Simulation summary

Q: What does DFT-r2SCAN give for monoclinic LiMgAlO3 (space group C2/m, no. 12)?
A: The volume per atom is 8.4 Å³ per atom.

Task: estimate the r²SCAN+rVV10 result for LuPt (space group Pm-3m).
Answer: volume per atom 19.4 Å³ per atom